DFT results

InAl3S4 [P63mc], +3% biaxial strain in the (0001) plane
functional: HSE06+D3
calculated direct band gap: 2.602 eV
average in-plane stress (σxx + σyy)/2 (tensile > 0): 3.503 GPa